Calculated properties

At the CHGNet 0.3.0 (machine-learned potential) level, RuWO5 in Pmma shows a bulk modulus of 144 GPa.

At the PET-MAD-S 1.6 (machine-learned potential) level, NaCu3Hg2Ge2S8 in C2 shows a bulk modulus of 62 GPa.

According to PET-OMat-S (machine-learned potential), Ag5Cu3 in No. 166 has a bulk modulus of 105 GPa.

At the SevenNet-0 (machine-learned potential) level, MgHg2Zn3Te6 in Cm shows a bulk modulus of 38 GPa.

At the MACE-MPA-0 (machine-learned potential) level, Ni12ZnGe3 in Im-3m shows a bulk modulus of 178 GPa.

According to PET-OMat-S (machine-learned potential), Cr2InCl6 in No. 162 has a bulk modulus of 20 GPa.

At the PET-OMat-S (machine-learned potential) level, Sc6Mn3AlGa2C3 in No. 12 shows a bulk modulus of 128 GPa.

According to DFT-PBEsol, CdSn4Se5 in No. 139 has a bulk modulus of 55 GPa.